DFT results

LAK on r2SCAN geometries run on amorphous indium-gallium oxide (3:1 In:Ga), In atom (bonded to 5 O; 2.90 Å from the defect) at interstitial H (charge +1; as a hydroxyl; nearest metals In at 2.4 Å, In at 2.4 Å, In at 2.8 Å, In at 2.9 Å and In at 2.9 Å) (remark: such values missed their lab check, which had only other elements; a learned potential made the glass) finished: quadrupole coupling C_Q of ¹¹⁵In = -97 MHz
r²SCAN run on amorphous In-Ga-Zn oxide (In:Ga:Zn = 2:3:1), In atom (neighbours O at 2.00, 2.11, 2.13, 2.30 and 2.36 Å; nearest metal Ga at 3.03 Å; 2.39 Å from the defect) at an O vacancy (charge +2; the missing O was bonded to 2 In and 2 Ga; nearest metals Ga at 2.2 Å, In at 2.4 Å, In at 2.5 Å, Ga at 3.0 Å and Ga at 3.3 Å) (remark: such values missed their lab check, which had only other elements; a learned potential made the glass) finished: quadrupole coupling C_Q of ¹¹⁵In = 213 MHz, field-gradient asymmetry η = 0.55
LAK on r2SCAN geometries run on amorphous multicomponent oxide with In, Ga and Zn cations in a mole ratio of 3:1:1, In atom (bonded to 5 O and 1 H; to 6 O without the defect; 1.92 Å from the defect) at an O vacancy holding one H (charge -1; as H on metal; the missing O was bonded to 2 In and 2 Zn; nearest metals Zn at 1.9 Å, In at 2.2 Å, In at 2.3 Å, Zn at 2.3 Å and Zn at 3.0 Å) (remark: such values missed their lab check, which had only other elements; a learned potential made the glass; it may ionize in a larger cell; metals trap two of the electrons, and in HSE06 such forms are almost never as stable as charge +1; the sign means little, as η is near 1) finished: quadrupole coupling C_Q of ¹¹⁵In = -133 MHz
HSE06 on r2SCAN geometries run on amorphous multicomponent oxide with In, Ga and Zn cations in a mole ratio of 2:1:3, In atom (bonded to 6 O; 3.79 Å from the defect) at an O vacancy holding one H (charge -1; as H on metal; the missing O was bonded to 1 In, 1 Ga and 1 Zn; nearest metals Zn at 1.7 Å, Ga at 1.7 Å, In at 2.3 Å, In at 2.8 Å and Zn at 3.2 Å) (remark: such values missed their lab check, which had only other elements; a learned potential made the glass; it may ionize in a larger cell; metals trap two of the electrons, and in HSE06 such forms are almost never as stable as charge +1; the sign means little, as η is near 1) finished: quadrupole coupling C_Q of ¹¹⁵In = 226 MHz
HSE06 on r2SCAN geometries run on amorphous multicomponent oxide with In, Ga and Zn cations in a mole ratio of 3:2:1, In atom (bonded to 6 O; 3.97 Å from the defect) at an O vacancy (charge 0; the missing O was bonded to 1 In and 2 Ga; nearest metals In at 1.7 Å, Ga at 1.8 Å, Ga at 2.6 Å, Ga at 3.1 Å and In at 3.8 Å) (remark: such values missed their lab check, which had only other elements; a learned potential made the glass) finished: quadrupole coupling C_Q of ¹¹⁵In = -137 MHz
HSE06 on r2SCAN geometries run on amorphous multicomponent oxide with In, Ga and Zn cations in a mole ratio of 10:1:1, In atom (with a share of the trapped electrons; neighbours O at 2.11, 2.14, 2.26 and 2.27 Å; nearest metal In at 3.11 Å; 1.75 Å from the defect) at an O vacancy with one H 3.1 Å away (charge -1; as H on metal; the missing O was bonded to 4 In; the metals nearest to the vacant site are In at 1.7 Å, In at 1.9 Å, In at 2.2 Å, In at 3.1 Å and In at 3.7 Å) (remark: such values missed their lab check, which had only other elements; a learned potential made the glass; it may ionize in a larger cell; metals trap two of the electrons, and in HSE06 such forms are almost never as stable as charge +1) finished: quadrupole coupling C_Q of ¹¹⁵In = 333 MHz, field-gradient asymmetry η = 0.76
r²SCAN run on amorphous indium-gallium oxide (2:1 In:Ga), In atom (neighbours O at 2.06, 2.11, 2.15, 2.37 and 2.57 Å; H at 1.85 Å; nearest metal Ga at 3.28 Å; 1.85 Å from the defect) at interstitial H (charge -1; as H on metal; nearest metals In at 1.9 Å, In at 1.9 Å, Ga at 2.6 Å, In at 3.2 Å and Ga at 3.3 Å) (remark: such values missed their lab check, which had only other elements; a learned potential made the glass; usually not the lowest form at this charge; includes a lasting rearrangement of the glass) finished: quadrupole coupling C_Q of ¹¹⁵In = 282 MHz, field-gradient asymmetry η = 0.73
r²SCAN run on amorphous indium-gallium oxide (1:2 In:Ga), In atom (bonded to 5 O; 3.59 Å from the defect) at an O vacancy (charge 0; the missing O was bonded to 3 In and 1 Ga; nearest metals Ga at 1.8 Å, In at 2.0 Å, In at 2.0 Å, In at 2.8 Å and In at 3.6 Å) (remark: such values missed their lab check, which had only other elements; a learned potential made the glass) finished: quadrupole coupling C_Q of ¹¹⁵In = 192 MHz, field-gradient asymmetry η = 0.44
HSE06 on r2SCAN geometries run on amorphous In2O3, In atom (bonded to 5 O at 2.08 to 2.19 Å), defect-free, quenched sample 6 (remark: such values missed their lab check, which had only other elements; a learned potential made the glass) finished: quadrupole coupling C_Q of ¹¹⁵In = 270 MHz
HSE06 on r2SCAN geometries run on amorphous indium-zinc oxide (1:1 In:Zn), In atom (neighbours O at 2.13, 2.14, 2.15, 2.15, 2.27 and 2.51 Å; nearest metal In at 3.24 Å; 2.68 Å from the defect) at interstitial H (charge +1; as a hydroxyl; nearest metals In at 2.6 Å, In at 2.7 Å, In at 2.7 Å, In at 2.8 Å and In at 2.9 Å) (remark: such values missed their lab check, which had only other elements; a learned potential made the glass) finished: quadrupole coupling C_Q of ¹¹⁵In = 239 MHz, field-gradient asymmetry η = 0.54
r²SCAN run on amorphous In-Ga-Zn oxide (In:Ga:Zn = 4:1:1), In atom (bonded to 6 O; 3.80 Å from the defect) at an O vacancy (charge 0; the missing O was bonded to 4 In; nearest metals In at 1.8 Å, In at 2.0 Å, In at 2.4 Å, In at 2.7 Å and In at 3.6 Å) (remark: such values missed their lab check, which had only other elements; a learned potential made the glass; it may ionize in a larger cell) finished: quadrupole coupling C_Q of ¹¹⁵In = 113 MHz, field-gradient asymmetry η = 0.85
r²SCAN run on amorphous In-Zn oxide (In:Zn = 2:1), In atom (neighbours O at 2.11, 2.11, 2.18, 2.19 and 2.32 Å; H at 1.97 Å; nearest metal In at 3.22 Å; 1.97 Å from the defect) at an O vacancy holding one H (charge -1; as H on metal; the missing O was bonded to 3 In; nearest metals In at 1.7 Å, In at 2.3 Å, In at 2.5 Å, In at 3.0 Å and In at 3.0 Å) (remark: such values missed their lab check, which had only other elements; a learned potential made the glass; the structure isn't a minimum in HSE06; it may ionize in a larger cell; metals trap two of the electrons, and in HSE06 such forms are almost never as stable as charge +1) finished: quadrupole coupling C_Q of ¹¹⁵In = 268 MHz, field-gradient asymmetry η = 0.15
r²SCAN run on amorphous indium-zinc oxide (5:1 In:Zn), In atom (bonded to 6 O; 3.39 Å from the defect) at interstitial H (charge -1; as H on metal; nearest metals In at 1.8 Å, In at 1.9 Å, In at 2.1 Å, Zn at 3.1 Å and In at 3.4 Å) (remark: such values missed their lab check, which had only other elements; a learned potential made the glass; the structure isn't a minimum in HSE06; usually not the lowest form at this charge) finished: quadrupole coupling C_Q of ¹¹⁵In = 177 MHz, field-gradient asymmetry η = 0.75
r²SCAN run on amorphous multicomponent oxide with In, Ga and Zn cations in a mole ratio of 2:1:2, In atom (bonded to 5 O; 3.56 Å from the defect) at an O vacancy holding one H (charge -1; as H on metal; the missing O was bonded to 1 Ga and 3 Zn; nearest metals Zn at 1.7 Å, Ga at 2.1 Å, Zn at 2.5 Å, Zn at 2.8 Å and In at 2.8 Å) (remark: such values missed their lab check, which had only other elements; a learned potential made the glass; it may ionize in a larger cell; metals trap two of the electrons, and in HSE06 such forms are almost never as stable as charge +1; the sign means little, as η is near 1) finished: quadrupole coupling C_Q of ¹¹⁵In = -94 MHz, field-gradient asymmetry η = 0.94
r²SCAN run on amorphous indium-zinc oxide (1:2 In:Zn), In atom (with a share of the trapped electrons; neighbours O at 2.08, 2.14 and 2.24 Å; nearest metal Zn at 2.46 Å; 3.08 Å from the defect) at an O vacancy holding one H (charge -1; as H on metal; the missing O was bonded to 3 Zn; nearest metals Zn at 1.7 Å, Zn at 1.7 Å, Zn at 2.8 Å, Zn at 3.1 Å and In at 3.1 Å) (remark: such values missed their lab check, which had only other elements; a learned potential made the glass; it may ionize in a larger cell; metals trap two of the electrons, and in HSE06 such forms are almost never as stable as charge +1; includes a lasting rearrangement of the glass) finished: quadrupole coupling C_Q of ¹¹⁵In = -351 MHz, field-gradient asymmetry η = 0.53
r²SCAN run on amorphous indium-gallium oxide (1:1 In:Ga), In atom (bonded to 5 O; 3.00 Å from the defect) at an O vacancy holding two H (charge +2; as one H on metal and a hydroxyl; the missing O was bonded to 2 In and 1 Ga; nearest metals Ga at 1.8 Å, In at 2.3 Å, In at 2.9 Å, In at 3.7 Å and Ga at 3.7 Å) (remark: such values missed their lab check, which had only other elements; a learned potential made the glass) finished: quadrupole coupling C_Q of ¹¹⁵In = -190 MHz, field-gradient asymmetry η = 0.60
r²SCAN run on amorphous multicomponent oxide with In, Ga and Zn cations in a mole ratio of 1:2:1, In atom (bonded to 6 O; to 5 O without the defect; 3.86 Å from the defect) at an O vacancy holding one H (charge +1; as H on metal; the missing O was bonded to 1 In and 2 Zn; nearest metals Zn at 1.9 Å, In at 1.9 Å, Zn at 1.9 Å, Ga at 3.5 Å and Ga at 3.7 Å) (remark: such values missed their lab check, which had only other elements; a learned potential made the glass; includes a lasting rearrangement of the glass) finished: quadrupole coupling C_Q of ¹¹⁵In = 188 MHz, field-gradient asymmetry η = 0.34